DFT results

## BaPtSn intermetallic in P-6m2
r2SCAN meta-GGA results
volume: 30 Å³ per atom